With r²SCAN+D4, we obtain for dihafnium sulfide (Hf2S) (space group P6_3/mmc, No. 194) a mass density of 11.32 g/cm^3, an energy relative to the most stable decomposition products of 118 meV atom⁻¹ and a density of states at the Fermi energy of 0.79 per eV per atom. When Hf2S (P63/mmc) is measured, the density is 11 g/cm³ (x-ray).

Calculations on ScTi3Mn2Fe6 (space group P3m1, No. 156) with DFT (r2SCAN) yield a mass density of 6.34 g/cm^3, an energy relative to the most stable decomposition products of 38 meV atom⁻¹, an atomisation energy per atom of 4.54 eV atom⁻¹ and a density of states at the Fermi energy of 0.36 per eV per atom.

With DFT (r2SCAN), we obtain for rubidium tetrafluoroborate (RbBF4) (space group I-42m, No. 121) a mass density of 2.71 g/cm^3, an energy relative to the most stable decomposition products of 26 meV atom⁻¹ and an atomisation energy per atom of 4.97 eV atom⁻¹.

With DFT (r2SCAN), we obtain for Nd2CuO4-type La2PdO4 a mass density of 7.16 g/cm^3, an energy relative to the most stable decomposition products of 41 meV atom⁻¹ and an atomisation energy per atom of 6.14 eV atom⁻¹. In the lab, La2PdO4 (I4/mmm) shows a density of 7.177 g/cm³ (powder, X-ray).

Calculations on SrPb2I6 (space group P-31m) with r²SCAN+rVV10 yield a mass density of 5.37 g/cm^3, an energy relative to the most stable decomposition products of 4 meV atom⁻¹ and an atomisation energy per atom of 3.01 eV atom⁻¹.

Calculations on cesium hexafluoroaurate (CsAuF6) (space group F-43m, No. 216) with DFT (r2SCAN) yield a mass density of 3.90 g/cm^3, an energy relative to the most stable decomposition products of 26 meV atom⁻¹ and an atomisation energy per atom of 2.86 eV atom⁻¹.

Calculations on ScTiSi (space group P-62m, No. 189) with DFT (PBE) yield a mass density of 3.72 g/cm^3, an energy relative to the most stable decomposition products of 55 meV atom⁻¹, an atomisation energy per atom of 5.29 eV atom⁻¹ and a density of states at the Fermi energy of 1.34 per eV per atom.

Calculations on NaAg2F3 (space group R-3m, No. 166) with DFT (r2SCAN) yield a mass density of 6.04 g/cm^3, an energy relative to the most stable decomposition products of 1 meV atom⁻¹ and an atomisation energy per atom of 3.33 eV atom⁻¹.